First-principles data

Q: What does transition-state theory on rev-vdW-DF2//r2SCAN+rVV10 give for the reaction O-H* + RuO4 → O-RuO3(OH)* at a full inhibitor layer of butyltrihydroxysilane (bound by Si(nBu)(OH)3 + H* → SiC4H11O2* + H2O; 2.8 per nm²) on amorphous SiO2 with 4.1 OH per nm² (1.45 nm² cell, gas at 10 Pa) (remark: not checked against measurements; one patch of a glass that a learned potential made; the product can fall back, so it assumes a further step that takes 1 s; the slab has a lower form; with estimated vibrations)?
A: The log10 of the net rate per site in s⁻¹, ignoring competing reactions (150 °C) is -25.3, the log10 of the net rate per site in s⁻¹, ignoring competing reactions (250 °C) is -22.8 and the log10 of the net rate per site in s⁻¹, ignoring competing reactions (350 °C) is -21.1.